First-principles data

## thortveitite-type In2Ge2O7 [C2/m]
r²SCAN results
crystallographic density Dx: 5.64 g/cc
energy relative to the most stable decomposition products: 12 meV per atom
cohesive energy: 4.75 eV per atom

## RuSn [P2_13], temperature: 300
HSE06 results
HSE06 lattice thermal conductivity κ_lat in the c direction at room temperature from the phonon Boltzmann equation: 7.41 W/m·K